Lu2Ir2Si (Immm) / r²SCAN+rVV10 / crystal density: 13.68 g/cm³ / signed distance to the hull of all other phases (positive above): 86 meV atom⁻¹ / cohesive energy E_c: 6.87 eV/atom / total DOS at the Fermi energy: 0.59 per eV per atom
tetragonal Au2Zn (I4/mmm, #139) / r2SCAN meta-GGA / photon-energy span of the hyperbolic band: 0.00 eV / metric chroma (C*): 16 / CIE L*: 91 / colour coordinate a*: 2 / CIELAB b*: 16 / minimum plasma frequency over polarization directions: 8.55 eV